Computed values

The reaction C2H5O* → C2H4O + H* at a full inhibitor layer of ethanol (bound by EtOH + OH* → C2H5O* + H2O; 5.7 per nm²) on native oxide of Co metal (wurtzite CoO(0001) model, 5.7 bridging OH groups per nm²) (1.40 nm² periodic slab model) was studied in transition-state theory on HSE06-D3(BJ)//r2SCAN+rVV10 (remark: r2SCAN+rVV10 missed its lab check on layers' densities and losses; an unconfirmed saddle; the loss may only thin the layer; the saddle may be that of another motion; with estimated vibrations), where its log₁₀ of the net reaction rate per surface site (s⁻¹) at 150 °C, side reactions ignored equals -5.5, its log₁₀ of the net reaction rate per surface site (s⁻¹) at 250 °C, side reactions ignored equals -0.9, its log₁₀ of the net reaction rate per surface site (s⁻¹) at 350 °C, side reactions ignored equals 2.1 and its log₁₀ of the net reaction rate per surface site (s⁻¹) at 450 °C, side reactions ignored equals 4.1.